1. orthorhombic MgHfPt₂ intermetallic in No. 63: r²SCAN real dielectric function ε_1(633 nm) -9.8, imaginary part of the dielectric function at 633 nm 9.4
2. tetragonal platinum aluminum phosphide Pt₅AlP in No. 123: r²SCAN real dielectric function ε_1(633 nm) 2.5, imaginary part of the dielectric function at 633 nm 36
3. In4BiTe2 in I41/amd: r2SCAN+rVV10 real dielectric function ε_1(633 nm) 0.76, imaginary part of the dielectric function at 633 nm 23
4. trigonal YPd₃Cu₈ intermetallic in No. 156: r²SCAN real dielectric function ε_1(633 nm) -9.0, imaginary part of the dielectric function at 633 nm 22
5. tetragonal Pd₇GaAs₂Te₂ in No. 139: r²SCAN real dielectric function ε_1(633 nm) -15, imaginary part of the dielectric function at 633 nm 24
6. hexagonal Sc₆RuIn₂ intermetallic in No. 189: r²SCAN real dielectric function ε_1(633 nm) -0.17, imaginary part of the dielectric function at 633 nm 12
7. Ca2MgAg3Zn4 in P-4m2: r²SCAN real dielectric function ε_1(633 nm) -18, imaginary part of the dielectric function at 633 nm 7.7
8. Y2FeGaC in P4/mmm: r²SCAN real dielectric function ε_1(633 nm) 4.4, imaginary part of the dielectric function at 633 nm 19
9. monoclinic SrY₂Ni₄Ga₂ intermetallic in No. 12: r²SCAN real dielectric function ε_1(633 nm) -2.4, imaginary part of the dielectric function at 633 nm 14
10. hexagonal BaAlSn intermetallic in No. 194: r²SCAN real dielectric function ε_1(633 nm) 10, imaginary part of the dielectric function at 633 nm 18
11. tetragonal Sr₂MgPd₄In₃ intermetallic in No. 115: r²SCAN real dielectric function ε_1(633 nm) -11, imaginary part of the dielectric function at 633 nm 10
12. hexagonal La₂Pt₂GeAs in No. 187: r²SCAN real dielectric function ε_1(633 nm) -0.84, imaginary part of the dielectric function at 633 nm 13
13. In4GaSn5 in Cmmm: r²SCAN real dielectric function ε_1(633 nm) -40, imaginary part of the dielectric function at 633 nm 25
14. tetragonal YSc₂Mg intermetallic in No. 123: r²SCAN real dielectric function ε_1(633 nm) -3.6, imaginary part of the dielectric function at 633 nm 18
15. orthorhombic yttrium gallium germanide Y₂Ga₃Ge in No. 25: r²SCAN real dielectric function ε_1(633 nm) 3.5, imaginary part of the dielectric function at 633 nm 32
16. orthorhombic SrAu₅In₂ intermetallic in No. 71: r²SCAN real dielectric function ε_1(633 nm) -13, imaginary part of the dielectric function at 633 nm 17
17. tetragonal Cr₂Ir₃Zn intermetallic in No. 123: r²SCAN real dielectric function ε_1(633 nm) -7.3, imaginary part of the dielectric function at 633 nm 33
18. Ta2VSb in Ama2: r²SCAN real dielectric function ε_1(633 nm) 4.5, imaginary part of the dielectric function at 633 nm 31
19. orthorhombic barium calcium palladium silicide BaCaPdSi₃ in No. 69: r²SCAN real dielectric function ε_1(633 nm) 1.7, imaginary part of the dielectric function at 633 nm 11
20. orthorhombic Y₃Pd₃Zn intermetallic in No. 63: r²SCAN real dielectric function ε_1(633 nm) -6.7, imaginary part of the dielectric function at 633 nm 13
21. Li3Ba2MgBi4 in P-4m2: r2SCAN+rVV10 real dielectric function ε_1(633 nm) 8.8, imaginary part of the dielectric function at 633 nm 3.5
22. orthorhombic magnesium indium nitride Mg₂InN in No. 63: r²SCAN real dielectric function ε_1(633 nm) 7.0, imaginary part of the dielectric function at 633 nm 13
23. LaNi3Zn2 in P6/mmm: r²SCAN real dielectric function ε_1(633 nm) -6.8, imaginary part of the dielectric function at 633 nm 15
24. hexagonal Y₅NiPb₃ intermetallic in No. 193: r²SCAN real dielectric function ε_1(633 nm) 3.2, imaginary part of the dielectric function at 633 nm 16
25. tetragonal strontium nickel copper arsenide Sr₂Ni₃CuAs₄ in No. 115: r²SCAN real dielectric function ε_1(633 nm) -4.5, imaginary part of the dielectric function at 633 nm 6.3
26. CuCo5S8 in F-43m: r²SCAN real dielectric function ε_1(633 nm) 9.7, imaginary part of the dielectric function at 633 nm 13
27. PdGe3Te4 in Imm2: r2SCAN+rVV10 real dielectric function ε_1(633 nm) -20, imaginary part of the dielectric function at 633 nm 31
28. monoclinic Ag₃Zn₃Ga₂ intermetallic in No. 12: r²SCAN real dielectric function ε_1(633 nm) -23, imaginary part of the dielectric function at 633 nm 21
29. rhombohedral La₂Ir₃Al intermetallic in No. 166: r²SCAN real dielectric function ε_1(633 nm) 2.4, imaginary part of the dielectric function at 633 nm 23
30. Co2TiGa in Fm-3m: r²SCAN real dielectric function ε_1(633 nm) 16, imaginary part of the dielectric function at 633 nm 21
31. hexagonal BaGaSn intermetallic in No. 187: r²SCAN real dielectric function ε_1(633 nm) 7.3, imaginary part of the dielectric function at 633 nm 19
32. tetragonal LaRh₂Zn₂ intermetallic in No. 139: r²SCAN real dielectric function ε_1(633 nm) -1.4, imaginary part of the dielectric function at 633 nm 22